Simulation summary

monoclinic ZrO2 (space group P21/c), Cl–Sc defect pair (Cl_{O}–Sc_{Zr}), charge +1, spin 1/2, on the O site with 3 Zr at a mean 2.09 Å, about C1 symmetry, nucleus: Zr with 6 O at 2.03 to 2.28 Å and 1 Cl at 2.54 Å, 4.92 Å from the atom with the most spin by PBEsol on HSE06 geometries (remark: this charge is never the stable one; the isotropic part lacks core polarization) => ⁹¹Zr dipolar hyperfine term T (A∥ = a_iso + 2T) -3.87 MHz
HfZrO4 (space group Pc), La–Sr defect pair (La_{Zr}–Sr_{Hf}), polar orthorhombic phase, Hf and Zr in alternate (001) planes, charge 0, spin 1/2, about C1 symmetry, nucleus: Zr with 8 O at 2.03 to 2.59 Å, 2.2 Å from the atom with the most spin by PBEsol on HSE06 geometries (remark: the defect's images may have set the spin's place; the isotropic part lacks core polarization) => ⁹¹Zr dipolar hyperfine term T (A∥ = a_iso + 2T) 0.35 MHz